Computed values

compound, symmetry, case, method, total spin moment ms of the cell [Bohr magnetons], highest spin magnetic moment among all atomic sites [Bohr magnetons]
Mg₄STe₃, Pmn2₁, "substitutional Sb impurity at the Mg site (site 3 of 3), 1 out of 16", r²SCAN, 1, 0.397
GeSiO₄, I4̄, "substitutional In impurity at the Si site, 20% In-doped", r2SCAN+rVV10, 1, 0.163